First-principles data

MACE-MPA-0 (machine-learned potential) predicts that a neutral Zr-on-Pb antisite in PbAl2ZrO6 in R3 (70-atom cell, from the pure elements) has a defect formation energy of -3.35 eV.
r²SCAN predicts that a neutral missing aluminum atom (v(Al)) in CaScPt2Al in I-4m2 (supercell size: 45 atoms, reference: pure elements) has a defect formation energy of 1.99 eV.
r²SCAN gives a neutral missing tellurium atom (v(Te)) (site 2 of 2) in Pb7S2Se2Te3 in C2/m (supercell size: 42 atoms, reference: pure elements) a defect formation energy of 2.38 eV.
r²SCAN gives a neutral missing aluminum atom (v(Al)) in Sc3Zn9Al2 in C2/m (supercell size: 28 atoms, reference: pure elements) a defect formation energy of 1.57 eV.
PBEsol predicts that a neutral Ru interstitial in CsRu2As2 in I4/mmm (25-atom cell, from the pure elements) has a defect formation energy of 2.92 eV.
r²SCAN predicts that neutral iridium on the aluminum site (Ir(Al)) (next to 8 Rh) in IrRh2Al3 in P4/mmm (supercell size: 24 atoms, reference: pure elements) has a defect formation energy of 3.88 eV.
SevenNet-l3i5 (machine-learned potential) predicts that a neutral missing cobalt atom (v(Co)) (site 1 of 3) in NbMoCo4 in R-3m (supercell size: 36 atoms, reference: pure elements) has a defect formation energy of 1.17 eV.
AM05 predicts that a neutral lithium interstitial (Li(i)) in MgPb6S7 in P-1 (supercell size: 28 atoms, reference: pure elements) (remark: doubtful: it includes the strain energy of another functional's geometry) has a defect formation energy of -0.25 eV.
r2SCAN+rVV10 predicts that a neutral missing lead atom (v(Pb)) in SrPb2O2Cl2 in C2/m (supercell size: 28 atoms, reference: pure elements) has a defect formation energy of 4.69 eV.
r²SCAN predicts that neutral cobalt on the gold site (Co(Au)) in Sc5Co2Au in Fmmm (supercell size: 32 atoms, reference: pure elements) has a defect formation energy of 1.88 eV.
r²SCAN gives neutral silicon on the gold site (Si(Au)) (site 1 of 3) in La2Au4Al3Si in P-4m2 (supercell size: 30 atoms, reference: pure elements) a defect formation energy of 0.56 eV.
PET-OMat-S (machine-learned potential) gives a neutral Sn vacancy in Sc2Zn2Sn in P4/mbm (30-atom cell, from the pure elements) a defect formation energy of 2.26 eV.
PBEsol predicts that a neutral selenium self-interstitial (Se(i)) in Cd4HgS2Se3 in Cm (supercell size: 30 atoms, reference: pure elements) has a defect formation energy of 1.48 eV.
BEEF-vdW gives neutral sulfur on the selenium site (S(Se)) (site 2 of 5) in a sheet of Hf2TaSSe5 (supercell size: 27 atoms, reference: pure elements) (remark: doubtful: it includes the strain energy of another functional's geometry) a defect formation energy of -0.45 eV.
rev-vdW-DF2 gives a neutral Si interstitial in Ge11SiC4 in Pm (48-atom cell, from the pure elements) (remark: doubtful: it includes the strain energy of another functional's geometry) a defect formation energy of 3.37 eV.
PBEsol gives a neutral missing silicon atom (v(Si)) (4-fold site) in Ca2Pt4GaSi3 in P-4m2 (supercell size: 40 atoms, reference: pure elements) a defect formation energy of 1.71 eV.